DFT results

When GaScO₃ [#156] is calculated with PBEsol (remark: without LO-TO splitting), the highest phonon wavenumber at q = 0 (without LO–TO splitting) is 550 1/cm.

We ran GFN1-xTB (tight binding) on Sn₂PbSi₅ [#35] and found that its min. optical phonon freq. at Γ (imag. as negative) is 36.88 1/cm.

When PdCuAuSn [#25] ((100)-plane biaxial strain: -3.6%, cell clamped out of plane) is calculated with r²SCAN+rVV10, the DOS near E_F (about ±0.2 eV) is 0.310 states/eV per atom.

When TiCoNi₂Si₄ [#6] is calculated with PET-OMat-S (machine-learned potential), the bulk modulus B is 144 GPa.

We ran PET-MAD-S 1.6+D3(BJ) (machine-learned potential) on tungsten sulfide selenide [#187] and found that its atomic volume is 19.3 Å³ per atom.

When W₂TeO₉ [#65] is calculated with PET-OMat-S (machine-learned potential), the atomic volume is 15.4 Å³ per atom.

When ordered Ge₀.₂₅Si₀.₇₅ [#115] is calculated with LAK, the C33 is 161.9 GPa and the C44 is 83.16 GPa.

We ran PBE on CoAg₂Cu₅ [#156] (-2.25% uniaxial strain parallel to [11̄00]) and found that its magnetization M is 0.20 μ_B/atom.

We ran PBEsol on GeSi₂O₆ [#21] (-2.25% uniaxial strain parallel to [001]) and found that its largest Si–ligand distance in the first coordination shell is 1.619 Å and its mean strain normal to the load axis is 0.969 %.

When SiO2 [P6222] (+2% uniaxial strain along [11-20]) is calculated with PBE, the strain energy per atom is 2.186 meV atom⁻¹ and the uniaxial normal stress (compression negative) is 2.593 GPa.

When LiBiBr₄ [#12] is calculated with HSE06@PBE, the calculated band gap is 3.18 eV.

We ran r²SCAN+rVV10 on ordered Ge₀.₇₅Si₀.₂₅ [#12] ((001) plane strained biaxially by -3%) (remark: doubtful: the gap is so narrow that the bands may be crossed or inverted) and found that its calculated lowest direct bandgap is 0.131 eV.